Calculated properties

gas-phase dissociative electron attachment e⁻ + BMe2(Me-amd) → BMe2 + Me-amd⁻, Me-amd: N,N'-dimethylacetamidinato
functional: ωB97M-V//ωB97X-D3(BJ)
remark: not checked against measurements
thermochemical threshold energy at 0 K: 3.47 eV

gas-phase ion-pair formation e⁻ + As(iPr)3 → As(iPr)2⁻ + iPr⁺ + e⁻
functional: B2GP-PLYP-D3(BJ)//ωB97X-D3(BJ)
remark: not checked against measurements
thermochemical threshold energy at 0 K: 8.84 eV

gas-phase dissociative electron attachment e⁻ + TeMe(OtBu) → Te(OtBu)⁻ + CH3
functional: ωB97M-V//ωB97X-D3(BJ)
remark: not checked against measurements
thermochemical threshold energy at 0 K: 0.40 eV

gas-phase dissociative ionization e⁻ + SbCl2(NEtMe) → SbCl(NEtMe)⁺ + Cl + 2 e⁻
functional: CCSD(T)//ωB97X-D3(BJ)
remark: not checked against measurements
thermochemical threshold energy at 0 K: 10.13 eV

gas-phase ion-pair formation e⁻ + MnCp(CO)(PF3) → MnCp(CO)⁺ + PF3⁻ + e⁻
functional: PBE0-D3(BJ)//ωB97X-D3(BJ)
remark: not checked against measurements; a ground state's spin is unsure
thermochemical threshold energy at 0 K: 7.28 eV

dissociative ionization of gas-phase BH2(NiPr2) by electron impact to give BH(NiPr2)⁺ + H + 2e⁻
functional: r²SCAN-D4//ωB97X-D3(BJ)
remark: not checked against measurements
thermochemical threshold energy at 0 K: 10.20 eV

gas-phase dissociative ionization e⁻ + Hnacnac → CH3NC(CH3)CHCCH3⁺ (rearranged) + NHMe + 2 e⁻, parent molecule: N,N'-dimethyl-2,4-pentanediimine (enamine)
functional: CCSD(T)//ωB97X-D3(BJ)
thermochemical threshold energy at 0 K: 9.58 eV

gas-phase ion-pair formation e⁻ + La(OH)(OiPr)2 → La(OiPr)2⁺ + OH⁻ + e⁻
functional: B2GP-PLYP-D3(BJ)//ωB97X-D3(BJ)
remark: not checked against measurements
thermochemical threshold energy at 0 K: 8.04 eV

gas-phase dissociative ionization e⁻ + AlCl2(dmp) → AlCl(dmp)⁺ + Cl + 2 e⁻, dmp: 3-dimethylaminopropyl
functional: CCSD(T)//ωB97X-D3(BJ)
remark: not checked against measurements
thermochemical threshold energy at 0 K: 10.71 eV

the gas-phase dissociative ionization e⁻ + Si(GeH3)(NMe2)3 → Si(NMe2)3⁺ + GeH3 + 2 e⁻
functional: ωB97M-V//ωB97X-D3(BJ)
remark: not checked against measurements
thermochemical threshold energy at 0 K: 8.03 eV

gas-phase dissociative electron attachment e⁻ + SeCl(NHtBu) → Se(NHtBu)⁻ + Cl
functional: r²SCAN-D4//ωB97X-D3(BJ)
remark: not checked against measurements
thermochemical threshold energy at 0 K: 1.29 eV

gas-phase dissociative ionization e⁻ + CoCp(CO)(py) → CoCp(py)⁺ + CO + 2 e⁻, py: pyridine
functional: B2GP-PLYP-D3(BJ)//ωB97X-D3(BJ)
remark: not checked against measurements; a ground state's spin is unsure; spin-contaminated
thermochemical threshold energy at 0 K: 6.32 eV